Calculated properties

compound & case & theory & remark & NQCC C_Q for ¹⁷O [MHz] \\
\hline
low-density a-InGaZnO4 model with ρ = 5.24 g·cm⁻³ & O atom (bonded to 3 In; to 4 In without the defect; 3.73 Å from the defect) at interstitial H (charge -1; as a hydroxyl; nearest metals Zn at 2.4 Å, Zn at 2.4 Å, Ga at 2.6 Å, In at 2.9 Å and In at 3.5 Å) & HSE06 on r2SCAN geometries & such values missed their lab check; a learned potential made the glass; it may ionize in a larger cell; metals trap two of the electrons, and in HSE06 such forms are almost never as stable as charge +1 & 5.13 \\
a-InZnO (In:Zn = 5:1) & O atom (bonded to 4 In; 2.67 Å from the defect) at an O vacancy holding one H (charge +1; as H on metal; the missing O was bonded to 3 In and 1 Zn; nearest metals In at 2.0 Å, Zn at 2.5 Å, In at 2.6 Å, In at 2.8 Å and In at 3.0 Å) & LAK on r2SCAN geometries & such values missed their lab check; a learned potential made the glass & -2.27 \\